Simulation summary

HISS gives a vacant zinc site paired with indium replacing zinc in B4 ZnO (net spin moment: 2 μB for charge +1, 1 μB for charge 0) (remark: such barriers missed their lab check, and real ones can be far lower) a Marcus barrier for electron capture in charge state +1 of 0.55 eV and a hole capture barrier from Marcus theory (initial charge state 0) of 0.00 eV. harmonic transition-state theory on r²SCAN+rVV10//rev-vdW-DF2 gives the dissociation of adsorbed CH3CH(CH3)OH into CH3C(CH3)OH* and H* on Ru(0001) bearing 1.3 hexafluoroacetylacetonate per nm² (1.59 nm² cell, hfac: hexafluoroacetylacetonate) (remark: the same calculation in rev-vdW-DF2 missed its lab check on clean surfaces' barriers; may be too fast, as any rise to the separated fragments isn't counted) a log10 of the forward rate constant in s⁻¹ at 200 °C of 5.1, a log10 of the forward rate constant in s⁻¹ at 300 °C of 6.4 and a log10 of the forward rate constant in s⁻¹ at 400 °C of 7.4. DFT (r2SCAN) predicts that oxygen at an interstitial site near the junction of monoclinic-phase HfO2(001) and amorphous SiO2 (0.3 Å into the monoclinic HfO2 from interface 2, bonded to 2 O at charge +2, bonded to 2 Hf + 1 Si at charge -2) (remark: one site in one model; one charge is only metastable; the defect moves or rebonds away from this site; its depth differs with its charge; the same calculation in HSE06 missed its lab check) has an ε(+2/+1) − E_VBM (monoclinic HfO2) of -0.22 eV. hybrid DFT (HSE06) gives the P21/c monoclinic phase of Hf0.5Zr0.5O2 with Ga dopants on 9.38% of cation sites and P co-dopants on 9.38% (0 GPa, Hf13Zr13Ga3P3O64 quasirandom supercell, single configuration) (remark: not checked against measurements) a shortest axis of the pseudocubic unit cell of 5.090 angstrom, an intermediate edge length of the pseudocubic cell of 5.208 angstrom and a max(apc, bpc, cpc) of 5.368 angstrom.